DFT results

r2SCAN predicts that LiBi2RuO6 (P21/c, No. 14) has a hole eff. mass (14° from ab-plane normal) of 0.69 m_e, a mh* (∥ b) of 0.73 m_e and an effective mass of holes at 14° to the a-axis of 1.5 m_e.
r2SCAN predicts that Ba5Sr2Ag (Pbam, No. 55) has a n(Ba 5p) per atom summed over filled states of 6.0, an occupied Ba 5p band centre relative to EF of -14.64 eV, a n(Ag 4d) per atom summed over filled states of 9.9 and an occupied Ag 4d band centre relative to EF of -4.67 eV.
r2SCAN gives Sc6MgSn (P4/mmm, No. 123) a magnetization of 0.26 T and a spin polarization P at the Fermi energy of 39 %.
r2SCAN predicts that WCo5Ga4 (P4/mmm) has a total spin moment M_spin with spin–orbit coupling (SOC) of 0.08 μB per formula unit.